Task: estimate the r²SCAN result for the 193Ir Mössbauer effect in K2PaIr3O12 (No. 5).
Answer: mean IS (vs. metallic Ir) 0.47 mm/s

Q: What does r²SCAN give for AgPt4Se8 (No. 216)?
A: The atomic volume is 23.2 Å³ per atom.

Q: What does r2SCAN shifted to the HSE06 gap give for Sr3CrN4 (No. 61)?
A: The zero-frequency electronic refractive index is 2.40, the electronic dielectric constant is 5.75, the n(589 nm) is 2.61, the birefringence Δn at long wavelengths is 0.050, the birefringence Δn at 589 nm is 0.055 and the absorption threshold for vertical transitions at α = 1 μm⁻¹ is 2.70 eV.

Q: What does r²SCAN give for PdAg3 (No. 139)?
A: The interband ε2 averaged over 800–2500 nm is 7.5.

Task: estimate the r²SCAN result for LaVON (No. 129).
Answer: imaginary part of the dielectric constant due to interband transitions at 0.5 eV 4.7, imaginary part of the dielectric constant due to interband transitions at 0.75 eV 3.3, imaginary part of the dielectric constant due to interband transitions at 1 eV 11, imaginary part of the dielectric constant due to interband transitions at 1.25 eV 8.4, imaginary part of the dielectric constant due to interband transitions at 1.5 eV 13 and imaginary part of the dielectric constant due to interband transitions at 2 eV 7.1

Q: What does r²SCAN give for Mo3Rh3Pd2 (No. 71)?
A: The CIELAB lightness L* is 87, the redness (a*) is 0.00, the b* is 0.00 and the C* (CIELAB color) is 0.00.

Task: estimate the r2SCAN+rVV10 result for C12H9Cl2N3O4 (No. 2).
Answer: hole effective mass along a 1.9 m_0

Q: What does HSE give for Na3Sr2RuO6 (C2/m)?
A: The calculated band gap is 3.05 eV.